First-principles data

Calculations on TaNb3P2N2 (Cm) with LDA (remark: doubtful: it includes the strain energy of another functional's geometry) yield a ΔE_mix vs. Cm TaNb3P4 and Cm TaNb3N4 of 254.5 meV per atom.